Calculated properties

one Sc atom on a free-standing octahedral (1T) PtS2 monolayer missing one S atom from the upper face and a nearest S atom from the lower face, at its adsorption site | r2SCAN+rVV10 | Bader charge of Sc: 1.74 e | Hirshfeld moment on Sc: 0.07 μ_B | net spin magnetization: 1 μ_B | shortest Sc-Pt distance: 2.46 Å | shortest Sc-S distance: 2.49 Å